splitting of surface-bound CH3OH into surface-bound CH3O and one hydrogen adatom on rhodium (211) precovered with methylcyclopentadienyl at an areal density of 1.7 nm⁻², 1.78 nm² cell
functional: RPBE//rev-vdW-DF2
remark: not checked against measurements; the layer has a lower arrangement that the search missed
ΔE of reaction with adsorbates at infinite separation: -0.44 eV

vacancy of O at the head-to-tail 90° domain wall on (011) in polar orthorhombic (Pca21) HfO2, a twin that exchanges b and c, by the operation (a,c,b), charge 0, defect at (0.25, 0.75, 0.25) of the non-polar parent's cell, O site 3-fold in one domain and 4-fold in the other, one defect per 74 Å² of wall, wall moving with oxygen staying in its cation tetrahedron
functional: LDA on r2SCAN+rVV10 geometries
remark: not checked against measurements; the wall slides freely from some places
Ea for domain-wall motion past the defect (overall, easy direction): 0.319 eV
overall barrier to wall passage through the defect, higher-barrier direction: 0.562 eV